Simulation summary

Task: estimate the DFT-r2SCAN result for Cd on the Sb site (Cd<sub>Sb</sub>) (8-fold site) in ytterbium manganese antimonide (YbMnSb<sub>2</sub>) (P4/nmm, tetragonal) (1 out of 16) (remark: doubtful).
Answer: energy of substitution 0.8 eV

Q: What does DFT-r2SCAN give for Br substituting for P in chalcopyrite ZnSiP2 (I-42d) (1 in 16)?
A: The energy of substitution is 2.2 eV.

Task: estimate the DFT-r2SCAN result for C on the Ge site (C<sub>Ge</sub>) (site 2 of 8) in Ge<sub>2</sub>Si (P1, triclinic) (1 out of 16).
Answer: energy of substitution 1.9 eV

Task: estimate the r2SCAN+rVV10 result for Cd on the Fe site (Cd<sub>Fe</sub>) in Heusler FeCo<sub>2</sub>Ga (1 out of 8).
Answer: energy of substitution 2.5 eV

Q: What does DFT-r2SCAN give for Cd substituting for Ge (site 2 of 2) in 4H-Ge (P63/mmc) (1 in 72) (remark: doubtful)?
A: The energy of substitution is 1.3 eV.

Task: estimate the BEEF-vdW result for As on the Se site (As<sub>Se</sub>) (site 2 of 3) in Pb<sub>3</sub>SnSSe<sub>3</sub> (Pmm2, orthorhombic) (1 out of 12) (remark: doubtful: the cells may differ in a second way, such as a distortion that only some of them made, so their differences needn't come from the stated change).
Answer: energy of substitution 1.3 eV

Q: What does DFT-r2SCAN give for Lu substituting for La (next to 10 Mg and 3 Pd) in Mg4La2PtPd (Amm2) (1 in 6)?
A: The energy of substitution is 0.3 eV.

Task: estimate the DFT (LDA) result for Sn substituting for In (6-fold site) in InSe (Pmmn) (1 in 12).
Answer: energy of substitution 0.2 eV

Q: What does r2SCAN+SOC give for Cu on the Ga site (Cu<sub>Ga</sub>) in ordered BaGa<sub>0.5</sub>Al<sub>0.5</sub> (R3m, rhombohedral) (1 out of 7) (remark: doubtful: it includes the strain energy of another functional's geometry)?
A: The energy of substitution is 1.3 eV.

Q: What does AM05 give for Hf on the Ti site (Hf<sub>Ti</sub>) in intermetallic MgTiCu<sub>4</sub> (F-43m, cubic) (1 out of 4) (remark: doubtful: it includes the strain energy of another functional's geometry)?
A: The energy of substitution is -0.5 eV.

Q: What does DFT-r2SCAN give for Pt on the Pd site (Pt<sub>Pd</sub>) in intermetallic VPd<sub>3</sub> (Pm-3m, cubic) (1 out of 24) (remark: doubtful: the cells may differ in a second way, such as a distortion that only some of them made, so their differences needn't come from the stated change)?
A: The energy of substitution is -0.7 eV.

Task: estimate the PET-MAD-S 1.6 (machine-learned potential) result for Pb on the Sb site (Pb<sub>Sb</sub>) in CuSbSnS<sub>4</sub> (Imma, orthorhombic) (1 out of 4).
Answer: energy of substitution -0.3 eV

Q: What does DFT-PBEsol give for As on the Ge site (As<sub>Ge</sub>) (site 4 of 6) in ordered Sn<sub>0.2</sub>Ge<sub>0.6</sub>Si<sub>0.2</sub> (Cm, monoclinic) (1 out of 18)?
A: The energy of substitution is 0.5 eV.

Q: What does MACE-MPA-0 (machine-learned potential) give for Zn on the Ta site (Zn<sub>Ta</sub>) in M-type LuTaO<sub>4</sub> (C2/c, monoclinic) (1 out of 4)?
A: The energy of substitution is 11.1 eV.

Q: What does DFT-PBEsol give for Fe on the Li site (Fe<sub>Li</sub>) (3-fold site) in lithium oxide (Li<sub>2</sub>O) (Pnma, orthorhombic) (1 out of 16)?
A: The energy of substitution is 4.6 eV.

Task: estimate the LAK result for Nb substituting for W in TiV4W (F-43m) (1 in 4) (remark: doubtful: it includes the strain energy of another functional's geometry).
Answer: energy of substitution 0.3 eV

Q: What does DFT-r2SCAN give for Co on the Cu site (Co<sub>Cu</sub>) in copper zinc gallium telluride (Cu<sub>2</sub>ZnGaTe<sub>4</sub>) (I-42m, tetragonal) (1 out of 8)?
A: The energy of substitution is 0.1 eV.

Q: What does SG4 give for Ga on the Sc site (Ga<sub>Sc</sub>) (next to 3 Se and 3 Te) in Sc<sub>3</sub>Te<sub>2</sub>Se<sub>2</sub> (P-1, triclinic) (1 out of 12) (remark: doubtful: it includes the strain energy of another functional's geometry)?
A: The energy of substitution is 2.9 eV.

Task: estimate the DFT-r2SCAN result for Ga substituting for Al (site 3 of 3) in BaSc4Al5 (P4/mmm) (1 in 20).
Answer: energy of substitution -0.3 eV

Q: What does DFT-PBEsol give for Cu on the Zn site (Cu<sub>Zn</sub>) (site 2 of 2) in cadmium mercury zinc selenide (CdHgZn<sub>2</sub>Se<sub>4</sub>) (P1, triclinic) (1 out of 8)?
A: The energy of substitution is 1.5 eV.

Q: What does DFT-PBEsol give for O on the N site (O<sub>N</sub>) in potassium tantalum nitride (KTaN<sub>2</sub>) (I-42d, tetragonal) (1 out of 16)?
A: The energy of substitution is -1.3 eV.

Task: estimate the PET-OMat-S (machine-learned potential) result for W substituting for Mn (site 1 of 2) in Mn2FeNi (I-4m2) (1 in 16) (remark: doubtful: it relaxed to a cell whose proportions differ from the given one's by over 8%).
Answer: energy of substitution 0.5 eV

Task: estimate the PET-OMAD-S (machine-learned potential) result for Zn on the Ga site (Zn<sub>Ga</sub>) (site 1 of 3) in intermetallic Ca<sub>3</sub>Ga<sub>5</sub> (P2<sub>1</sub>/m, monoclinic) (1 out of 20).
Answer: energy of substitution 0.5 eV

Q: What does r2SCAN+SOC give for Zr on the Sr site (Zr<sub>Sr</sub>) in β-SrSi<sub>2</sub> (1 out of 10)?
A: The energy of substitution is 0.8 eV.

Task: estimate the DFT-PBEsol result for Ge on the Sn site (Ge<sub>Sn</sub>) (next to 2 Bi, 6 Sc and 4 Sn) in intermetallic Sc<sub>2</sub>Sn<sub>3</sub>Bi (I4<sub>1</sub>/amd, tetragonal) (1 out of 12) (remark: doubtful: it relaxed to a cell whose proportions differ from the given one's by over 8%).
Answer: energy of substitution 0.1 eV

Task: estimate the PET-OMat-S (machine-learned potential) result for Ir substituting for Rh in La7Rh3 (P63mc) (1 in 12).
Answer: energy of substitution -0.2 eV

Task: estimate the r2SCAN+rVV10 result for Ta substituting for Fe in L10 NiFe (P4/mmm) (1 in 16).
Answer: energy of substitution 0.1 eV

Task: estimate the AM05 result for Cl on the Te site (Cl<sub>Te</sub>) (next to 1 Cd, 2 Hg and 1 Mg) in magnesium cadmium mercury telluride (MgCd<sub>2</sub>HgTe<sub>4</sub>) (Pm, monoclinic) (1 out of 16) (remark: doubtful: it includes the strain energy of another functional's geometry).
Answer: energy of substitution -0.1 eV

Q: What does r2SCAN+rVV10 give for Pb on the Y site (Pb<sub>Y</sub>) (8-fold site) in Mn5Si3-type Y<sub>5</sub>Si<sub>3</sub> (1 out of 30)?
A: The energy of substitution is 1.8 eV.

Task: estimate the DFT-PBEsol result for Sb on the S site (Sb<sub>S</sub>) (next to 1 Bi and 2 In) in Bi<sub>2</sub>InS<sub>4</sub>I (C2/m, monoclinic) (1 out of 24).
Answer: energy of substitution 2.3 eV

Q: What does DFT-HSE06 give for Se on the O site (Se<sub>O</sub>) in zirconium oxide (Zr<sub>3</sub>O) (R-3c, rhombohedral) (1 out of 8) (remark: doubtful: it includes the strain energy of another functional's geometry)?
A: The energy of substitution is 4.6 eV.

Task: estimate the mBEEF result for Cd on the Fe site (Cd<sub>Fe</sub>) in manganese iron zinc nitride (MnFe<sub>2</sub>ZnN) (P4/mmm, tetragonal) (1 out of 12) (remark: doubtful: it includes the strain energy of another functional's geometry).
Answer: energy of substitution 2.2 eV